Calculated properties

At the HISS level, Pt on Ga's site in zinc-blende GaP (space group F-43m) (net spin 2 μB at charge +1 and 3 μB at charge 0) (remark: the spin is unsure; from an extrapolated curve; such barriers missed their lab check, and real ones can be far lower) shows a hole capture barrier Eb (classical, CCD, initial charge state q = 0) of 0.06 eV.

According to ωB97X-D3(BJ), the activated complex through which MoBr4 and BCl3 exchange ligands in the gas phase to form MoBr3Cl and BBrCl2 (triplet path, step 2 of 2) has an imag. freq. (abs. value) of 136 cm-1, a Hirshfeld fragment charge (first reactant) of 0.09 e and a net spin population on the first reactant fragment of 1.94.

At the harmonic transition-state theory on rev-vdW-DF2 level, RuCl2(CO)3* → RuCl(CO)3* + Cl* on Ru(0001) precovered with 3.9 CH3/nm² (1.02 nm² cell) (remark: this method missed its lab check on clean surfaces' barriers; may be too fast, as any rise to the separated fragments isn't counted) shows a log10 of the reactive sticking coefficient at 300 °C, neglecting site blocking by the layer of 0.0.

At the r2SCAN meta-GGA level, an O vacancy in the interfacial region of orthorhombic Hf0.5Zr0.5O2(100) on amorphous Al2O3 (4.2 Å into the amorphous Al2O3 from interface 1, at a site bonded to 3 Al) (remark: one site in one model; a metastable level in HSE06; not converged with the cell's size; a lower structure may be missing; the same calculation in HSE06 missed its lab check) shows a (+2/+1) charge transition level above the VBM of orthorhombic Hf0.5Zr0.5O2 of 3.07 eV.

At the r2SCAN meta-GGA level, hafnium-site indium in HfO2 (space group Pca2_1) (net spin 1 μB at charge -2 and 0 μB at charge -3) (remark: one charge is never the lowest (negative U); the same atoms are lower as another defect; this method missed its lab check) shows a (2−/3−) CTL above the VBM of 4.51 eV and a (2−/3−) CTL below the CBM of 0.43 eV.

According to r2SCAN+rVV10, the etch step (*Ge)SiCl3 + *Ge-Cl → *Ge + *Ge + SiCl4(g) (SiCl4 leaving, with a neighbour's Cl; once the site has reacted with 2 Cl2) on chlorine-passivated Si0.5Ge0.5(100)-2×1 surface with a single Cl bonded to every dimer atom (at the Si that starts bonded to Cl at 2.07, Cl at 2.07, Cl at 2.08, Cl at 2.68 and Ge at 2.55 Å, whose 2.55 Å bond breaks, 1.22 nm² cell) (remark: includes the strain of a crowded layer; one random arrangement of the alloy) has a transition-state shift in the cell's outward dipole moment, referenced to the surface before the step of 0.15 e Å, a transition-state Hirshfeld charge of the reacting silicon atom of 0.31 e and a transition-state Hirshfeld charge of the reacting chlorine atom of -0.01 e.

According to r2SCAN molecular dynamics, the recoil ejection of Si from the surface of a-Si3N4 with F and NH (rearranged structure) (kick along the outward normal to the Si atom, which has 4 Si-N bonds to the surface and lies 1.73 Å below the highest atom, 1.16 nm² cell at 0 K, one trajectory after a recoil of 18.44 eV) (remark: a learned potential made the glass) has an outward normal displacement of Si at t = 51.32 fs of 3.52 Å, an outward normal displacement of Si at t = 67.82 fs of 4.03 Å and an outward normal displacement of Si at t = 90.32 fs of 4.52 Å.

According to PBE0-D3(BJ)/SMD//B3LYP-D4, the Si–N bond-breaking reaction of Si(NH2)3-N(SiH3)2 (a cluster representing silicon nitride) with HF and H3PO4 in water (3 further explicit waters, etchant at 1 mol/L, its parts already together, associative path) (remark: this method missed its lab check) has a Gibbs free energy of TS3 (Si–O bond formation with H transfer) relative to the separated reactants at 25 °C of -54.0 kJ mol⁻¹ and a Gibbs energy ΔG at 25 °C of the third intermediate (an adduct) referenced to infinitely separated reactants of -153.9 kJ mol⁻¹.